trigonal Mg2SSe [P3m1, no. 156] by PET-MAD-S 1.6 (machine-learned potential) -> minimum optical phonon frequency ω_min at the Γ point (imaginary modes negative) 44.36 cm⁻¹
hexagonal Ru3Mo3Ge2Si [P-6, no. 174] by PET-OMat-S (machine-learned potential) -> minimum optical phonon frequency ω_min at the Γ point (imaginary modes negative) 55.77 cm⁻¹
trigonal CaMg2PBi [P3m1, no. 156], (11-20) in-plane biaxial strain of +1.2% by GGA-PBEsol -> minimum optical phonon frequency ω_min at the Γ point (imaginary modes negative) 99.50 cm⁻¹
trigonal TaSi7C8 [P3m1, no. 156] by PET-OMAD-S (machine-learned potential) -> minimum optical phonon frequency ω_min at the Γ point (imaginary modes negative) 53.62 cm⁻¹
Cd3Se2Te [Cmc21], -3.6% uniaxial strain along [100], other dimensions held by r²SCAN -> minimum optical phonon frequency ω_min at the Γ point (imaginary modes negative) 27.53 cm⁻¹
cubic copper nitride (Cu3N) [Pm-3m, no. 221], -3.6% uniaxial deformation along [001] by PET-MAD-S 1.6 (machine-learned potential) -> minimum optical phonon frequency ω_min at the Γ point (imaginary modes negative) 72.55 cm⁻¹
WHfO4 [Pnc2] by SevenNet-0 (machine-learned potential) -> minimum optical phonon frequency ω_min at the Γ point (imaginary modes negative) 38.62 cm⁻¹
rhombohedral SnCu4Sb10 [R3m, no. 160] by LDA -> minimum optical phonon frequency ω_min at the Γ point (imaginary modes negative) 10.09 cm⁻¹
trigonal AlGaN2 [P3m1, no. 156], +2% (11-20) biaxial strain, out-of-plane dimension fixed by SevenNet-0 (machine-learned potential) -> minimum optical phonon frequency ω_min at the Γ point (imaginary modes negative) 180.6 cm⁻¹
hcp copper [P6_3/mmc, no. 194], (0001) in-plane biaxial strain of +1% by EAM (force field) -> minimum optical phonon frequency ω_min at the Γ point (imaginary modes negative) 115.5 cm⁻¹
orthorhombic silicon carbide (SiC) [Amm2, no. 38], +3% (001) biaxial strain, out-of-plane dimension fixed by Tersoff (force field) -> minimum optical phonon frequency ω_min at the Γ point (imaginary modes negative) 274.0 cm⁻¹
TaZrC2 [R-3m], on the lattice of TaNbC2 by PET-OMat-S (machine-learned potential) -> minimum optical phonon frequency ω_min at the Γ point (imaginary modes negative) 166.4 cm⁻¹
Heusler Ru2MnSi [Fm-3m, no. 225] by GGA-PBEsol -> minimum optical phonon frequency ω_min at the Γ point (imaginary modes negative) 210.2 cm⁻¹
hexagonal SnInNa2 [P6_3/mmc, no. 194] by MACE-MPA-0 (machine-learned potential) -> minimum optical phonon frequency ω_min at the Γ point (imaginary modes negative) -39.57 cm⁻¹
cubic cesium lithium chromate (CsLiCrO4) [F-43m, no. 216], (111) in-plane biaxial strain of -1.5% by GGA-PBE -> minimum optical phonon frequency ω_min at the Γ point (imaginary modes negative) -62.10 cm⁻¹
tetragonal potassium tetrafluoroindate (KInF4) [I-4m2, no. 119] by GGA-PBE -> minimum optical phonon frequency ω_min at the Γ point (imaginary modes negative) -124.2 cm⁻¹, average high-frequency dielectric constant 2.115
trigonal AlGaInAs3 [P3m1, no. 156] by GGA-PBE -> minimum optical phonon frequency ω_min at the Γ point (imaginary modes negative) 45.25 cm⁻¹
trigonal HgCdSSe [P3m1, no. 156], +1.5% [11-20] uniaxial strain, lateral dimensions fixed by Stillinger-Weber (force field) -> minimum optical phonon frequency ω_min at the Γ point (imaginary modes negative) 67.37 cm⁻¹
Zr6CN3 [R3] by PET-OMAD-S (machine-learned potential) -> minimum optical phonon frequency ω_min at the Γ point (imaginary modes negative) 143.0 cm⁻¹
rhombohedral AgNi [R-3m, no. 166], +0.5% uniaxial deformation along [0001] by SevenNet-l3i5 (machine-learned potential) -> minimum optical phonon frequency ω_min at the Γ point (imaginary modes negative) 99.09 cm⁻¹
wurtzite MgTe [P63mc], +2.4% biaxial strain in the (11-20) plane, other dimensions held by GGA-PBE -> minimum optical phonon frequency ω_min at the Γ point (imaginary modes negative) 42.35 cm⁻¹, average high-frequency dielectric constant 5.491, isotropically averaged refractive index n(λ → ∞) 2.343
monoclinic silver diphosphide (AgP2) [P2_1/c, no. 14], under +4.5% shear between [001] and [010] by GGA-PBE -> minimum optical phonon frequency ω_min at the Γ point (imaginary modes negative) 49.68 cm⁻¹
hexagonal MoTiN2 [P-6m2, no. 187], at 3 GPa by GGA-PBE -> minimum optical phonon frequency ω_min at the Γ point (imaginary modes negative) 237.6 cm⁻¹
CaCO3 [Pnma], on the lattice of PbCO3 by GGA-PBEsol -> minimum optical phonon frequency ω_min at the Γ point (imaginary modes negative) -118.3 cm⁻¹, average high-frequency dielectric constant 2.733, isotropically averaged refractive index n(λ → ∞) 1.653 [experimental value: unstrained CaCO3 (aragonite, Pnma): refractive index 1.63 (at 589 nm, average over directions); unstrained CaCO3 (calcite, R-3c): electronic permittivity 2.182 (along c, extrapolated from visible refractive index, refractive index dispersion)]
hcp Re [P63/mmc] by GGA-PBE (remark: doubtful) -> minimum optical phonon frequency ω_min at the Γ point (imaginary modes negative) 85.80 cm⁻¹
orthorhombic Zn3CdO4 [Amm2, no. 38] by MACE-MPA-0 (machine-learned potential) -> minimum optical phonon frequency ω_min at the Γ point (imaginary modes negative) 42.82 cm⁻¹
2H-SiGe, -2.25% [1-100] uniaxial strain, lateral dimensions fixed by Tersoff (force field) -> minimum optical phonon frequency ω_min at the Γ point (imaginary modes negative) 127.0 cm⁻¹
Cd3SSeTe [P3m1] by revPBE+D3 -> minimum optical phonon frequency ω_min at the Γ point (imaginary modes negative) 12.70 cm⁻¹
rhombohedral WTeO6 [R-3, no. 148], +3% (0001) biaxial strain, out-of-plane dimension fixed by GGA-PBE -> minimum optical phonon frequency ω_min at the Γ point (imaginary modes negative) 116.9 cm⁻¹, average high-frequency dielectric constant 5.996, isotropically averaged refractive index n(λ → ∞) 2.449
trigonal Ta5ZrC6 [P-3m1, no. 164] by PET-OMAD-S (machine-learned potential) -> minimum optical phonon frequency ω_min at the Γ point (imaginary modes negative) 71.05 cm⁻¹
BiAl3O6 [R3] by GGA-PBE -> minimum optical phonon frequency ω_min at the Γ point (imaginary modes negative) 125.3 cm⁻¹
MoSSe, sheet, +2% biaxial strain in its plane by PET-OMat-S (machine-learned potential) -> minimum optical phonon frequency ω_min at the Γ point (imaginary modes negative) 197.3 cm⁻¹